{"compound": "Zr₄TlC₂ (011)", "space_group": "Cmcm", "method": "DFT-r2SCAN", "surface energy [J/m²]": 1.8}